[r2SCAN] Cl on the Ni sublattice at the Σ7 (321)[-111] symmetric tilt GB of CsCl-ordered NiAl, 1 solute atom per 0.92 nm² (remark: not checked against measurements; the solute relaxes over 1 Å off that site): energy change on moving the solute from a substitutional site in bulk NiAl to the most stable segregation site = -1.59 eV
[transition-state theory on rev-vdW-DF2//r2SCAN+rVV10] TiN (100), bare, reaction MoOF4 → MoOF3* + F* at a full inhibitor layer of acetylacetone (enol) (bound by Hacac → C5H7O2* + ½ H2; 3.4 per nm²), less one molecule per cell,, cell footprint 1.78 nm², gas pressure set to 10 Pa (remark: not checked against measurements; its electronic state is in doubt; with estimated vibrations): lg of the reactive collision probability at the surface at 400 °C = 0.0